Computed values

## tetragonal (P42/nmc) phase of ZrO₂ doped with Er on 6.25% of cation sites, with 1.56% of the O sites vacant for charge compensation, polar-phase (111) in-plane lattice, ε_∥ = -2%, this phase in its lowest-energy epitaxial orientation, single quasirandom Zr₃₀Er₂O₆₃ supercell
r2SCAN+rVV10 results
remark: this method missed its lab check
energy referenced to the polar Pca21 film: -17.9 meV per formula unit

## bilayer of GaSe-type Ga2SSe (Se-Ga-Ga-S from the bottom) on GaSe in AbbA BaaB stacking, site letters run upward, cations lowercase and anions uppercase, layers constrained to equal in-plane lattice constants
optB86b-vdW results
remark: not checked against measurements
vacuum-aligned VBM (upper-side vacuum): -5.970 eV
E_CBM − E_vac (top side): -4.395 eV

## single-layer WS₂, one impact of a neutral 5 eV Cl atom, at normal incidence onto a 0 K slab, trajectory passing 0.49 Å from S at the top and 1.42 Å from W 1.6 Å lower, depths measured from the host's highest atom, positive downward, negative above
r2SCAN molecular dynamics results
remark: one trajectory, not a mean
r(projectile–nearest atom) at t = 1.3 fs: 3.71 Å
r(projectile–nearest atom) at t = 13 fs: 3.09 Å
r(projectile–nearest atom) at t = 24.4 fs: 2.47 Å
r(projectile–nearest atom) at t = 36.1 fs: 1.89 Å
r(projectile–nearest atom) at t = 44.6 fs: 1.72 Å
r(projectile–nearest atom) at t = 70.2 fs: 2.21 Å

## amorphous In-Ga-Zn oxide (In:Ga:Zn = 1:3:2), Zn atom (bonded to 5 O; 2.34 Å from the defect) at interstitial H (charge +1; as a hydroxyl; nearest metals Zn at 2.3 Å, In at 2.6 Å, Ga at 2.8 Å, Zn at 2.9 Å and Ga at 2.9 Å)
HSE06 on r2SCAN geometries results
remark: such values missed their lab check; a learned potential made the glass; includes a lasting rearrangement of the glass
⁶⁷Zn quadrupole coupling constant (C_Q): 16.7 MHz

## hafnon (HfO₄Si), Si-on-Hf antisite defect adjacent to a Si-on-Hf antisite defect, charge +1, spin 1/2, about C1 symmetry, nucleus: Hf with 8 O at 2.07 to 2.30 Å, 4.23 Å from the atom with the most spin
r2SCAN on HSE06 geometries results
Voronoi atomic spin population ρ: 0.000 electrons

## otherwise H-passivated Si(001)-(2×1) surface, band of the bend of GeH bonded to three Si (2 modes per cell) at the reacting site before the step Br* + H* → HBr(g) (at neighbouring atoms of two dimers in one row (Ge-Br and Ge-H)), cell area 2.4 nm²
DFT-PBEsol results
remark: not checked against measurements; rough, from few k-points
sum of the two in-plane components of the infrared intensity per cell: 550 km/mol

## AlN(0001) with a 3:4 ratio of adsorbed F to top-layer Al, surface F atom (bonded to Al, and to In of the adsorbate; 0.1 Å below the adsorbate-free surface's top heavy atom) beside intact adsorbed InMe3, coverage 1.00 × 10¹⁴ cm⁻²
r2SCAN ΔSCF on r2SCAN+rVV10 geometries results
remark: its lab check passed, but had no case like this; the slab has an unscreened polarization field; partly dissociated, with a bond stretched by over 18%; the slab's own field lowers the top's lines by roughly 0.55 eV against the substrate's; at best metastable, as a reacted form is lower; a bond of the surface opens
BE(F 1s) relative to E_vac of the surface prior to adsorption (single-line experimental calibration): 692.22 eV

## a-In–Ga–Zn–O with cation ratio In:Ga:Zn = 2:3:1, O atom (bonded to 2 In and 1 Zn; 3.97 Å from the defect) at an O vacancy holding two H (charge +2; as one H on metal and a hydroxyl; the missing O was bonded to 1 In and 2 Ga; nearest metals Ga at 1.9 Å, In at 1.9 Å, Ga at 3.1 Å, Ga at 3.2 Å and Ga at 3.6 Å)
LAK on r2SCAN geometries results
remark: such values missed their lab check; a learned potential made the glass; includes a lasting rearrangement of the glass
C_Q(¹⁷O): 4.43 MHz

## N on O's site with added H near the interface of amorphous Al2O3 on amorphous InGaZnO4, 2.7 Å into the amorphous InGaZnO4 from interface 2
HISS results
remark: one site in one model; a nearby site is lower; a lower state of another sort isn't counted; includes a wider rearrangement of the stack; an unsure charge correction; the passivant doesn't stay bonded at the defect; its depth differs with its charge; not checked against measurements
energy gain on capture of a free H atom (positive if bound) without change of the charge state +3: 4.47 eV

## (101) surface of α-cristobalite SiO₂ with 4.9 Q³ silanols/nm², band of the Si-O stretch of OH bonded to Si (mixed with the bend of OH bonded to Si; motion of the slab's own bonds; 10 modes per cell) at the reacting site before the step O-H* + MoOCl4 → O-MoOCl3* + HCl, cell area 1.6 nm²
r2SCAN+rVV10 results
remark: not checked against measurements
IR intensity per cell from the dynamic dipole normal to the surface: 840 km/mol

## amorphous Si3N4 with 4.3 NH2 and 4.3 NH per nm², etch step (*N)3Si(NH2) + HCl(g) → (*N)3SiCl + NH3(g) (HCl replacing NH2), at the Si that starts bonded to N at 1.72, N at 1.75, N at 1.77 and N at 1.77 Å, whose 1.72 Å bond breaks, 1.16 nm² cell
HSE06-D3(BJ)//r2SCAN+rVV10 with a CCSD(T) cluster correction results
remark: not checked against measurements; a proton is already shared or passed in the adsorbed state; one patch of a glass that a learned potential made; one site of one small amorphous model; the surface is metastable, as it has a lower form
E_ads of the reactant (negative if bound): -1.21 eV

## β-Ga₂O₃ in C2/m, #12, Ga-site vacancy adjacent to a S-for-O substitution, CN(Ga site) = 4 O at 1.84 Å on average, CN(O site) = 3 Ga at 1.91 Å on average, total moment 1 μ_B in the -2 charge state and 0 μ_B in the -3 charge state
DFT (r2SCAN) results
remark: one charge is never the lowest (negative U); the host also self-traps holes; such values missed their lab check
PL band width W(0 K) for hole capture by the -3 state: 0.46 eV

## MoCp2Cl2 adsorbed on Mo(110) precovered with 14.3 Zn per nm², surface cell area 1.75 nm²
optB88-vdW//rev-vdW-DF2 results
remark: the same calculation in rev-vdW-DF2 missed its lab check on clean surfaces
energy of adsorption (negative = exothermic): -1.37 eV

## a bilayer of GaSe-type Ga2SeTe (Se-Ga-Ga-Te from the bottom) in AbbA CbbC stacking, sites lettered from the bottom, anions in capitals
rev-vdW-DF2 results
remark: not checked against measurements
electrostatic potential difference (vacuum above minus vacuum below): 644.9 mV
interlayer shear mode (SM) frequency for rigid layers: 13.9 1/cm
wavenumber of the rigid-layer breathing mode: 22.1 1/cm

## [WCl(OH)₄(H₂O)]⁻ in aqueous solution, spin-1 octahedral complex
B3LYP-D4/C-PCM with 12 explicit outer waters results
average bond distance r(W–Cl): 2.545 Å
average W–O distance to the hydroxo ligands: 2.002 Å
average W–OH₂ bond length: 2.234 Å
count of donated hydrogen bonds to outer-sphere water: 6
number of H-bonds accepted by the solute from the outer waters: 8

## substitutional Al on Si sites at the (111) twin boundary of MnP-type NiSi, solute coverage of one atom per 1.14 nm²
RPBE results
remark: not checked against measurements; the cut leaves faces that lie above the crystal's plain ones
Rice-Wang change in cleavage work per impurity atom (negative when embrittling), impurity left in place on cleavage: -0.04 eV

## B–O bond cleavage in BF₂-OSi(OH)₃ (a borosilicate glass cluster model) by H₃PO₄ in aqueous solution, associative pathway, 3 additional explicit waters, etchant concentration 1 mol/L
ωB97M-V/SMD//B3LYP-D4 results
remark: this method missed its lab check; no saddle was found, so a constrained structure stands in for it
relative electronic energy of transition state 2 (B-O scission and H transfer, separated reactants as zero): -27.4 kJ/mol

## thermal ALD of Al3Ti on Al-terminated Al3Ti(110) from Ti(N(CH3)2)2Cl2, then Al(CH3CH(CH2)CH3)3, doses: 10 Pa for 2 s then 100 Pa for 10 s, with 5 s purges
a mean-field microkinetic model on rev-vdW-DF2 (worse than guessing on published processes) results
remark: this model missed its lab check; growth from the precursor alone may be false; the model has no sink for the precursor's carbon, so any that stays limits growth; saturation is unsure, as dense layers rebuild the surface; the cycles deposit an excess of the co-reactant's metal, with solid AlN favoured; the co-reactant alone keeps depositing its own metal; not yet steady
net Al gain per ALD cycle at a substrate temperature of 200 °C: 100 atoms/nm²
net Ti gain per ALD cycle at a substrate temperature of 200 °C: 0.026 atoms/nm²
net Al gain per ALD cycle at a substrate temperature of 300 °C: 3700 atoms/nm²
net Ti gain per ALD cycle at a substrate temperature of 300 °C: 0.011 atoms/nm²

## interstitial O near the interface of HfO2 on Si(001), 0.9 Å into the amorphous HfO2 from interface 2, the lower (001) face of Si against HfO2, bonded to 1 Hf + 1 Si at charge 0, bonded to 1 Hf + 1 Si at charge -2
hybrid DFT (HSE06) results
remark: one site in one model; one charge is only metastable; the glass itself may hold the carrier; the defect moves or rebonds away from this site; this method missed its lab check
0/-2 CTL with respect to the VBM of Si: 1.73 eV
depth of the (0/-2) transition level below the Si conduction band edge: -0.60 eV
defect level (0/-2) above E_V of a-HfO₂: 4.57 eV
E_CBM(a-HfO₂) − ε(0/-2): 0.99 eV

## amorphous SiO₂ film with TaN(001) top and bottom electrodes and 4.0 × 10¹⁴ cm⁻² of extra oxygen, added N atom (bonded to 1 Si at 1.69 Å and 1 Ta at 1.78 Å with an angle of 129°; 2.0 Å into the amorphous SiO2 from the electrode's outer plane) at interstitial N (2.0 Å into the amorphous SiO2 from the electrode's outer plane) in a stack
LAK ΔSCF on r2SCAN geometries results
remark: atoms' shifts narrowly missed their lab check; one small model of the interface; atoms move off their sites
N 1s core-electron binding energy (CEBE) from the Fermi level, with one-line calibration to experiment: 395.93 eV
N 1s XPS peak shift on the binding-energy scale, measured from the mean position inside the defect-free electrode: -2.07 eV

## pristine GaN(101̄0), Cl atom (bonded to N of the surface) of reacted Cl2 (split into Cl (on N) and Cl (on Ga)), coverage 1.01 × 10¹⁴ cm⁻²
r2SCAN ΔSCF on r2SCAN+rVV10 geometries results
remark: not checked against measurements; other products may be lower
initial-state contribution to the Cl 2p3/2 core-level shift relative to Cl bonded to Cl in gas-phase Cl₂: -0.23 eV

## bare TiN(100), one impact of a neutral 15 eV Ar atom, incident along the normal, aimed at a point 0.1 Å from the highest atom, which is N, on a line that passes 0.10 Å from N at the top and 0.10 Å from Ti 2.2 Å below the top, slab at 0 K, depths below the host's highest atom, negative above it
r2SCAN molecular dynamics results
remark: one trajectory, not a mean
rise in potential energy 67.3 fs into the simulation: 8.76 eV
rise in potential energy 81.2 fs into the simulation: 6.08 eV
rise in potential energy 93.8 fs into the simulation: 4.11 eV
rise in potential energy 107.2 fs into the simulation: 4.76 eV
rise in potential energy 120.3 fs into the simulation: 4.83 eV
rise in potential energy 161.9 fs into the simulation: 4.53 eV

## Cl-terminated Ge(110), reaction SiH4(g) + Cl* → SiH3* + HCl(g) (exchange with a surface group; the two bonds swap partners) at a surface Ge atom, 1.36 nm² surface cell
ωB97M-V//r2SCAN+rVV10 results
remark: not checked against measurements; includes the strain of a crowded layer
reactant adsorption energy (negative if bound): -0.20 eV
ΔE_rxn from the separated reactants to the separated products: 0.02 eV

## nickel impurity at the CSL Σ9 (114)[11̄0] symmetric tilt boundary in fcc copper, solute coverage of one atom per 1.08 nm²
DFT (r2SCAN) results
remark: this method missed its lab check
energy change on moving the solute from a substitutional site in bulk Cu to the most stable segregation site: 0.01 eV

## bare W(110), reaction OH* → O* + H* (ligand's decomposition on a metal; following H2O → OH* + H), 1.13 nm² cell
rev-vdW-DF2//r2SCAN+rVV10 results
remark: not checked against measurements
reaction energy ΔE: -1.22 eV

## fluorinated wurtzite ZnO(10-10), with 11.9 F per nm², ligand transfer F* + B(OCH3)3 → OCH3* + BF(OCH3)2, which hands OCH3 to a top Zn atom (originally bonded to 4 F and 1 O), 1.34 nm² cell
HSE06-D3(BJ)//r2SCAN+rVV10 results
remark: r2SCAN+rVV10 missed its lab check on barriers; a higher saddle may lie on the way; a lower path may exist; the saddle covers only part of the step; the surface is metastable, as it has a lower form
E_a,rev (from the adsorbed products): 0.05 eV

## CH3OH adsorbed on Rh(211) precovered with 1.7 acac per nm², 1.78 nm² cell, acac: acetylacetonate
r2SCAN+rVV10//rev-vdW-DF2 results
remark: the same calculation in rev-vdW-DF2 missed its lab check on clean surfaces; the slab's lower magnetic state isn't used
energy of adsorption (negative = exothermic): -1.22 eV

## bond scission in SiBr₂CH₃* yielding SiBrCH₃* + Br* on hexagonal MoSi₂(101̄1) terminated by Si atoms
r2SCAN+rVV10//rev-vdW-DF2 results
remark: the same calculation in rev-vdW-DF2 missed its lab check; no saddle, as the path falls straight to the products
peak energy of the proposed reaction pathway with respect to the adsorbed reactant: 0.12 eV

## zincblende AsGa, Ga-site vacancy adjacent to a S-for-As substitution, charge 0, spin 1, about Cs symmetry, nucleus: Ga with 4 As at 2.44 to 2.47 Å, 2.44 Å from the atom with the most spin, mean of 2 alike
DD-PBE0 on HSE06 geometries results
remark: the ground state is unsure; the isotropic part lacks core polarization
isotropic hyperfine parameter a(⁶⁹Ga): -18.2 MHz
axial hyperfine coupling constant b of ⁶⁹Ga (with A∥ = a + 2b): 1.86 MHz

## ordered Ga₀.₇₅Al₀.₂₅P in P4̄3m, #215, Ca-for-Ga substitution, atomically ordered alloy
DD-RSH-CAM results
remark: this method missed its lab check on levels
full width at half maximum of the emission band at 300 K for electron capture at charge 0: 0.26 eV

## anatase TiO₂ (I41/amd) doped with Zr on 6.25% of the Ti sites (1.8×10²¹ cm⁻³), neutral dopants on a regular lattice, r2SCAN cell of the dopant-free crystal, SOC off
DFT (r2SCAN) results
remark: the same calculation in HSE06 missed its lab check
theoretical doping-induced band gap change between the host-like band edges: 0.052 eV

## In-Ga-O in the amorphous phase (In:Ga at. ratio 1:2), O atom (bonded to 3 Ga; 3.34 Å from the defect) at an O vacancy (charge +2; the missing O was bonded to 3 Ga; nearest metals Ga at 1.9 Å, Ga at 2.2 Å, Ga at 2.6 Å, In at 2.8 Å and Ga at 3.1 Å)
LAK on r2SCAN geometries results
remark: such values missed their lab check; a learned potential made the glass; includes a lasting rearrangement of the glass
C_Q(¹⁷O): 5.02 MHz